With r2SCAN meta-GGA, we obtain for the (201) surface plane of SnIr₂Dy₂ (P4/mbm) an E_vac − EF of 3.97 eV.